Simulation summary

Q: What does PBEsol+U give for the (100) surface of rutile VO2 (P42/mnm) (4.5 Å film)?
A: The workfunction is 5.75 eV.
As measured, VO2 (P21/c) has a work function of 4.81 eV.

Q: What does DFT (r2SCAN) give for BaRh₃Ge₂ (Imma, No. 74)?
A: The cell length a is 7.306 Å, the unit-cell edge length b is 10.18 Å and the length of lattice vector c is 5.865 Å.

Task: estimate the DFT-PBEsol result for a Ga_Sn center in Tl₂Sn₂S₃ (C2/c, No. 15) (site fraction 1/8).
Answer: ΔE_sub 0.91 eV

Task: estimate the DFT (r2SCAN) result for a (100)-oriented surface of TaVGe (P4/nmm, No. 129) (7.1 Å slab).
Answer: workfunction 4.31 eV

Q: What does hybrid DFT (HSE06) give for a (112̄0)-oriented surface of CsLi₂BiBr₆ (R3̄, No. 148) (10.4 Å slab)?
A: The IP is 7.36 eV.

Q: What does TM give for Sc₄Zn₃Si (R3̄m, No. 166)?
A: The electronic DOS in a window of about ±0.4 eV centered on the Fermi energy is 0.640 states/eV per atom.

Q: What does DFT (r2SCAN) give for a V_F⁰ center in SrRhF₆ (R3̄m, No. 166) (24-atom cell, μi = μi(pure element)) (remark: doubtful: the reference from which the result counts may be unsound)?
A: The defect formation enthalpy ΔHf is 2.75 eV.

Q: What does hybrid DFT (HSE06) give for a (101)-oriented surface of Zr₃Fe₂Rh (P4/mmm, No. 123) (12.0 Å slab)?
A: The electronic DOS in a window of about ±0.2 eV centered on the Fermi energy is 0.478 states/eV per atom, the spin polarization P close to the Fermi level is 14.20 % and the largest on-site spin moment is 3.007 μ_B.

Q: What does DFT-PBEsol give for La₅SiTe₄ (I4/m, No. 87)?
A: The E_f is -1.45 eV per atom.

Task: estimate the r²SCAN+rVV10 result for a Mn_Au center in Na₃AuO₂ (P4₂/mnm, No. 136) (site fraction 1/8) (remark: doubtful: it includes the strain energy of another functional's geometry).
Answer: ΔE_sub -1.10 eV

Q: What does DFT (LDA) give for a V_Ag⁰ center in CoNi₂AgAl₄ (P4/mmm, No. 123) (calculated in a cell of 32 atoms) (remark: doubtful)?
A: The M_tot per cell is 2.448 μ_B.

Task: estimate the DFT (r2SCAN) result for a Be_Mg center in MgPt₃O₆ (Cmmm, No. 65) (site fraction 1/4).
Answer: cell length a 7.100 Å, unit-cell edge length b 9.984 Å, length of lattice vector c 3.171 Å, average distance from the dopant site to its 8 nearest neighbors 2.325 Å and relative change in volume per atom 0.332 %